trigonal GaAlNAs (P3m1), neutral vacancy on the nitrogen sublattice (VN), relative to the pure elements, supercell of 36 atoms by r2SCAN+D3(BJ) (remark: doubtful: it includes the strain energy of another functional's geometry) → formation energy E_f 2.03 eV
orthorhombic Ti3MoAl8 (Amm2), neutral interstitial carbon (C_{i}), relative to the pure elements, supercell of 36 atoms by GGA-PBEsol → formation energy E_f 0.24 eV
trigonal TlAlPAs (P3m1), neutral vacancy on the thallium sublattice (VTl), relative to the pure elements, supercell of 36 atoms by DFT-LDA (remark: doubtful: it includes the strain energy of another functional's geometry) → formation energy E_f 1.30 eV
trigonal Cu2GaAlO4 (P-3m1), neutral vacancy on the gallium sublattice (VGa), relative to the pure elements, supercell of 32 atoms by GGA-PBE → formation energy E_f 6.32 eV